First-principles data

DFT-PBE run on Zr2TiSiO8 (C2/m) finished: E_f = -3.01 eV per atom